First-principles data

Within HSE06, KCe2Br8 [P-1] is found to have a largest absolute integrated magnetization in any Ce atomic sphere of 0.88 Bohr magnetons and a largest absolute integrated magnetization in any Br atomic sphere of 0.16 Bohr magnetons. rhombohedral LaGa3B4O12 [R32] was studied in HSE06, where its calculated bandgap energy equals 6.60 eV. Within r2SCAN, InGeIrO6 [P-31c] is found to have a cell volume per atom of 11.1 Å³ per atom. Within r2SCAN, monoclinic TcPb2Na3O6 [C2/m] is found to have a total DOS at the Fermi energy calculated with SOC of 0.14 per eV per atom.